r2SCAN predicts that zinc at the Σ13 (510)[001] symmetric tilt boundary of body-centered cubic Mo (substituted for the most compressed Mo atom, one solute atom per 0.76 nm² of grain boundary) (remark: this method missed its lab check) has an E_seg vs. substitutional solute in bulk Mo (E_seg < 0: segregation favored) of -0.30 eV.
PBE0-D3(BJ) predicts that gaseous [Mo(NMe2)5]2 (remark: a ground state's spin is unsure) has a permanent dipole moment of 0.02 D, an energy of the highest-lying occupied molecular orbital of -4.43 eV, a theoretical HOMO–LUMO gap of 2.81 eV, a zero-point vibrational energy (ZPVE) of 2159.8 kJ mol⁻¹, a S°_298 of 1134 J/(mol K) and a strongest IR band position (harmonic) of 2973 cm-1.
optB88-vdW//rev-vdW-DF2 predicts that the reaction Ru(dmbd)(CO)3* → Ru(dmbd)(CO)2* + CO* on Al-terminated RuAl(100) (dmbd: 2,3-dimethylbutadiene) (remark: the same calculation in rev-vdW-DF2 missed its lab check) has an activation barrier relative to the adsorbed reactant of 0.74 eV and a TS energy vs. gas-phase reactant of -0.70 eV.
ωB97M-V//ωB97X-D3(BJ) gives gaseous C7H8N (SMILES C[N]c1ccccc1) (remark: not checked against measurements) an adiabatic ionization energy of 7.61 eV.
transition-state theory on ωB97M-V//PBE0-D3(BJ) gives the gas-phase reaction SiMe3(NHEt) → SiMe3(NH2) + C2H4 (remark: not checked against measurements) a log10 of the first-order rate coefficient at the high-pressure limit, in s⁻¹, at 200 °C of -18.7, a log10 of the first-order rate coefficient at the high-pressure limit, in s⁻¹, at 300 °C of -13.1 and a log10 of the first-order rate coefficient at the high-pressure limit, in s⁻¹, at 400 °C of -9.2.
r2SCAN+rVV10 predicts that a surface Hf atom (bonded to 6 O, and to N of the adsorbate; 3.2 Å below the adsorbate-free surface's top heavy atom) beside intact adsorbed SiMe2(NMe2)2 on amorphous HfO2 with 6.7 OH per nm² (coverage 0.84 per nm²) (remark: one small patch, and a learned potential made the glass) has a minimum Hf–O bond length of 2.02 Å, a max. Hf-O bond distance of 2.30 Å and a length of the Hf-N bond to the adsorbed species of 2.66 Å.
r2SCAN+rVV10 with HSE06 band edges predicts that Na replacing B (Na_B) in h-BN (under the most favourable growth conditions for the dopant, Δμ_Na = -0.05 eV and Δμ_B = -1.77 eV relative to the elemental phases) (remark: not converged with the cell's size; the defect may not keep this charge in a larger cell; not checked against measurements) has an E_f(q = +1, EF = E_VBM) of 6.03 eV.
HSE06-D3(BJ)//r2SCAN+rVV10 gives the reaction O-H* + Ru(EtCp)(NC4H4) → O-Ru(NC4H4)* + EtCpH (Ru(EtCp)(NC4H4) = (ethylcyclopentadienyl)(pyrrolyl)ruthenium) on methyl-terminated amorphous SiO2 with residual OH (2.8 Si-CH3 and 1.4 OH per nm²), a model of SiOCH (supercell area of 1.45 nm²) (remark: r2SCAN+rVV10 missed its lab check on barriers; a lower path may exist; one patch of a glass that a learned potential made; the slab may have a lower form) a surface reaction barrier starting from the adsorbed state of 2.62 eV and an ETS relative to the separated reactants of 1.43 eV.
r2SCAN gives an O atom (bonded to 1 In, 1 Ga and 1 Zn; 3.69 Å from the defect) at interstitial H (charge -1; as a hydroxyl; nearest metals Ga at 2.5 Å, Zn at 2.8 Å, In at 2.9 Å, Ga at 3.0 Å and Zn at 3.3 Å) in amorphous indium gallium zinc oxide with an atomic ratio of In:Ga:Zn = 1:1:2 (remark: not checked against measurements; a learned potential made the glass; metals trap two of the electrons, and in HSE06 such forms are almost never as stable as charge +1; includes a lasting rearrangement of the glass; without the cell's charged background, about 0.2 eV higher per unit of positive charge; with the core hole its sign may differ) an initial-state ΔBE(O 1s) vs. the O mean in the defect-free film of -0.38 eV and an initial-state oxygen 1s core-electron binding energy minus that of the same atom without the defect of 0.18 eV.
r2SCAN-D4//ωB97X-D3(BJ) gives gaseous BF3(OH2) (name: aquatrifluoroboron) (remark: not checked against measurements; not a one-electron transition, so may not be a spectrum's first strong band) a vertical detachment energy of the anion (weakly bound fragments) of 5.39 eV.
PBEsol gives rock salt-type Al0.83Sc0.17N:In (4.17% of cations) (zero stress, one Al38Sc8In2N48 special quasirandom structure (SQS)) (remark: the same calculation in r2SCAN+rVV10 missed its lab check) an energy relative to the wurtzite-type (B4) structure of 167.8 meV per formula unit.
transition-state theory on rev-vdW-DF2//r2SCAN+rVV10 gives the reaction O-H* + MoO2Cl2 → O-MoOCl2(OH)* on amorphous WO3 with 4.1 OH per nm² (a model of tungsten's native oxide) (1.46 nm² cell, gas at 10 Pa) (remark: this method missed its lab check on sticking probabilities; one patch of a glass that a learned potential made; the product can fall back, so it assumes a further step that takes 1 s; with estimated vibrations) a log10 of the site-normalized net reaction rate in s⁻¹ at 150 °C, with competing channels neglected of -6.1, a log10 of the site-normalized net reaction rate in s⁻¹ at 250 °C, with competing channels neglected of -7.6, a log10 of the site-normalized net reaction rate in s⁻¹ at 350 °C, with competing channels neglected of -8.6 and a log10 of the site-normalized net reaction rate in s⁻¹ at 450 °C, with competing channels neglected of -9.3.
PBEsol ΔSCF on r2SCAN+rVV10 geometries predicts that a surface W atom (bonded to 10 W, and to 2 F of the adsorbate; 0.1 Å above the adsorbate-free surface's top heavy atom) beside reacted NF3 (split into N (on W) and 3 × F (on W)) on bare (110)-oriented tungsten surface (areal coverage of 0.88 per square nanometer) (remark: its lab check passed, but had no case like this; other products may be lower) has a W 4f7/2 core-level binding energy relative to EF (calibrated against one experimental peak) of 31.63 eV and a ΔBE(W 4f7/2) vs. the substrate peak of 0.24 eV.
r2SCAN+rVV10//rev-vdW-DF2 predicts that SiH2Cl2 adsorbed on Si-terminated Mo3Si(110) (remark: the same calculation in rev-vdW-DF2 missed its lab check on binding energies; some starts fell apart, so it may be short-lived) has a ΔG of adsorption at 200 °C and a pressure of 10 Pa, harmonic adsorbate model of -0.40 eV, a ΔG of adsorption at 300 °C and a pressure of 10 Pa, harmonic adsorbate model of -0.13 eV and a ΔG of adsorption at 400 °C and a pressure of 10 Pa, harmonic adsorbate model of 0.12 eV.
RPBE//rev-vdW-DF2 gives SiCH3 adsorbed on Si-terminated ZrSi2(021) (axes c < a < b) (remark: the same calculation in rev-vdW-DF2 missed its lab check) a ΔEf (vs. CH4(g), SiH4(g), H2(g)) of -0.17 eV.
PBEsol predicts that the 180° (100) domain wall of tetragonal PbTiO3 (-1% epitaxial strain, polar axis along the film normal) (remark: the same calculation in r2SCAN+rVV10 missed its lab check) has a domain wall thickness 2ξ from a hyperbolic tangent fit of 2.2 Å.
optB88-vdW//rev-vdW-DF2 gives the reaction Ru(CH3)Cp(CO)2(g) + 14 N2O(g) → Ru(s) + 8 CO2(g) + 4 H2(g) + 14 N2(g) (remark: this method missed its lab check, putting depositions too far uphill) a ΔE_rxn (electronic) of -33.79 eV, a reaction Gibbs energy at 200 °C with all gaseous species at partial pressures of 1 bar of -42.20 eV, a reaction Gibbs energy at 300 °C with all gaseous species at partial pressures of 1 bar of -43.69 eV and a reaction Gibbs energy at 400 °C with all gaseous species at partial pressures of 1 bar of -45.21 eV.
transition-state theory on PBE0-D3(BJ) predicts that the gas-phase reaction SiH2(NHtBu)2 → SiH2(NH2)(NHtBu) + Me2C=CH2 (remark: not checked against measurements) has a log10 of the first-order rate coefficient at the high-pressure limit, in s⁻¹, at 200 °C of -19.6, a log10 of the first-order rate coefficient at the high-pressure limit, in s⁻¹, at 300 °C of -13.9 and a log10 of the first-order rate coefficient at the high-pressure limit, in s⁻¹, at 400 °C of -9.8.
HSE06 on r2SCAN geometries predicts that an In atom (bonded to 5 O at 2.03 to 2.25 Å) in amorphous In-Ga-Zn oxide (In:Ga:Zn = 3:1:2) (defect-free, quenched sample 6) (remark: such values missed their lab check, which had only other elements; a learned potential made the glass) has a ¹¹⁵In NQCC (C_Q) of 131 MHz.
LDA gives Mg-substituted perovskite CaTiO3 (1 Mg on Ca sites per 8 formula units) (stress-free, space group Pm, pseudocubic axes a ≤ b ≤ c, single domain at 0 K and fixed strain) (remark: the same calculation in r2SCAN+rVV10 missed its lab check; the cell is polar, so this may be a frozen ferroelectric's response; r2SCAN+rVV10 overestimates undoped CaTiO3's permittivity) a ⟨εs⟩ of 135, a static κ along the a axis of 136, a b-axis static dielectric constant of 153 and a c-axis static κ of 115.
PBEsol on HSE06 geometries predicts that Ag replacing Zn (Ag_Zn) in zincite (ZnO) (charge +1, spin 1, about Cs symmetry, nucleus: Zn with 4 O at 1.95 to 1.99 Å, 3.17 Å from the atom with the most spin, mean of 2 alike) has a quadrupole coupling constant of ⁶⁷Zn of 7.24 MHz and an integrated spin magnetization in the atom's Voronoi volume of 0.014 electrons.
PBE0-D3(BJ)//ωB97X-D3(BJ) gives gaseous Ru(OAc)2 (name: bis(acetato)ruthenium) (remark: the singlet is spin-contaminated, so the true gap is probably about twice this) an E(singlet) − E(triplet) of 0.37 eV.
r2SCAN gives an In atom (with a share of the trapped electrons; neighbours O at 2.03, 2.11 and 2.18 Å; nearest metal In at 2.72 Å; 3.72 Å from the defect) at interstitial H (charge -1; as a hydroxyl; nearest metals Zn at 2.6 Å, Zn at 2.6 Å, In at 2.7 Å, Ga at 2.8 Å and Ga at 3.1 Å) in low-density amorphous InGaZnO4 (4.75 g/cm³) (remark: a learned potential made the glass; metals trap two of the electrons, and in HSE06 such forms are almost never as stable as charge +1) an excess s-electron population in the atomic sphere over that of the same atom in the absence of the defect of 0.11.
r2SCAN+rVV10 with PBEsol's Born charges and ε∞ predicts that a coherent rutile TiO2/SiO2 multilayer with periodic (100) stacking (1 and 1 cation planes in turn, stress-free, space group Cmmm, the ideal rutile cell's axes, single domain at 0 K and fixed strain) (remark: this method missed its lab check; undoped rutile TiO2 comes out much too soft) has a smallest eigenvalue of the static dielectric tensor of 19.1, a second-largest eigenvalue of the total (electronic + ionic) dielectric tensor of 33.5 and a maximum principal static relative permittivity of 126.
rev-vdW-DF2 gives atomic aluminum adsorbed as a layer on Rh(111) (A = 1.01 nm²) (remark: not checked against measurements) an E_form per adsorbate (mean, 1.0 nm⁻², μ_Al = bulk Al) of -1.11 eV, an E_form per adsorbate (mean, 7.9 nm⁻², μ_Al = bulk Al) of -1.26 eV, an E_form per adsorbate (mean, 9.9 nm⁻², μ_Al = bulk Al) of -1.27 eV, an E_form per adsorbate (mean, 11.9 nm⁻², μ_Al = bulk Al) of -1.24 eV, an E_form per adsorbate (mean, 13.9 nm⁻², μ_Al = bulk Al) of -1.14 eV and an E_form per adsorbate (mean, 15.9 nm⁻², μ_Al = bulk Al) of -1.02 eV.
HSE06 predicts that the O self-interstitial (O_i) in baddeleyite (ZrO2) (charge -1, spin 1/2, about C1 symmetry, nucleus: Zr with 8 O at 2.06 to 2.37 Å, 2.36 Å from the atom with the most spin) (remark: this charge is never the stable one; the isotropic part is numerically unsure by about 3 MHz; the isotropic part lacks core polarization) has an isotropic component of the ⁹¹Zr hyperfine tensor of 4.26 MHz.
ωB97M-V//ωB97X-D3(BJ) gives the gas-phase dissociative electron attachment e⁻ + SiMe2(OSiH3) → SiMe(OSiH3) + CH3⁻ (remark: not checked against measurements) a thermodynamic threshold (T = 0 K) of 2.13 eV.
r2SCAN+rVV10//rev-vdW-DF2 predicts that Cu(cyclo[CCHCHCHCH])(P(CH3)3) adsorbed on Cu(111) (remark: the same calculation in rev-vdW-DF2 missed its lab check) has a ΔEf [Cu(s), CH4(g), PH3(g), H2(g) reference] of 6.67 eV.
r2SCAN gives a F–N defect pair (F_O–N_O) in c-In2O3 (charge 0, C1 symmetry, local vibrational mode: the only one) a KE(defect N)/KE(mode) of 0.81 and an angular deviation from ⟨100⟩ of the motion of the nitrogen atom in the defect of 23 deg.
PBEsol gives zinc- and silicon-codoped wurtzite AlN, with 16.7% and 16.7% of cation sites occupied, respectively ((0001) film, biaxial strain ε = 0%, one quasi-random cation arrangement in an Al32Zn8Si8N48 cell) (remark: not checked against measurements) a static dielectric constant perpendicular to c at fixed strain of 9.08 and a static dielectric constant along c at fixed strain of 10.36.
a collision-limit estimate on ωB97M(2)//PBE0-D3(BJ) predicts that the gas-phase reaction SiCpCl3 → SiCpCl2 + Cl (remark: not checked against measurements) has a log10 of the upper limit to the high-pressure-limit rate constant (s⁻¹) at 200 °C of -34.1, a log10 of the upper limit to the high-pressure-limit rate constant (s⁻¹) at 300 °C of -25.1 and a log10 of the upper limit to the high-pressure-limit rate constant (s⁻¹) at 400 °C of -18.9.
HSE06 gives a Fe interstitial defect (Fe_i) in wurtzite GaN (P63mc) (charge +1, spin 3/2, about C3v symmetry, nucleus: Ga with 4 N at 1.94 to 1.97 Å, 4.06 Å from the atom with the most spin, mean of 3 alike) (remark: the isotropic part lacks core polarization) a ⁶⁹Ga isotropic hyperfine coupling of 9.55 MHz and a b(⁶⁹Ga) (axial hf term, A∥ = a + 2b) of 0.87 MHz.